{"formula": "triclinic GaHfBO5", "sg": "P-1, No. 2", "xc": "r2SCAN", "E_f [eV/atom]": -2.81}
{"formula": "monoclinic ErHfZnSi2", "sg": "C2/m, No. 12", "xc": "r2SCAN", "E_f [eV/atom]": -0.71}
{"formula": "Gd2NiO4", "sg": "I4/mmm", "xc": "r2SCAN+U", "E_f [eV/atom]": -2.93}
{"formula": "Ta6Mn23", "sg": "Fm-3m", "xc": "r2SCAN", "E_f [eV/atom]": 0.04}
{"formula": "orthorhombic Sc2WN4", "sg": "Pnma, No. 62", "xc": "r2SCAN", "E_f [eV/atom]": -1.45}
{"formula": "LiI", "sg": "Fm-3m", "xc": "r2SCAN+rVV10", "E_f [eV/atom]": -1.36, "measured": "formation enthalpy -271.1 kJ/mol (NaCl type, 298 K)"}
{"formula": "CaMn3Ge", "sg": "P6/mmm", "xc": "r2SCAN", "E_f [eV/atom]": 0.00}
{"formula": "monoclinic SiCO4", "sg": "C2, No. 5", "xc": "r2SCAN+rVV10", "E_f [eV/atom]": -2.19}